Simulation summary

Formula & Case & Method & Remark & IAO charge on Co [e] & IAO-based charge of coordinated 1-hydroxyethane-1,1-diphosphonate [e] & Mean IAO partial charge on the H₂O ligands [e] & Maximum hydrogen IAO charge [e] & Unpaired spin population on the Co atom \\
\hline
[Co(C2H5O7P2)(H2O)3] in water & octahedral, quintet, ligand bound by 1 alcohol O and 2 phosphoryl O, protonated at phosphoryl O ×2; ligand, in any protonation state: 1-hydroxyethane-1,1-diphosphonate & ωB97M-V/SMD//B3LYP-D4 with no outer waters & a ligand is largely a radical, so the oxidation state is only formal & 1.43 & -1.70 & 0.09 & 0.440 & 2.80 \\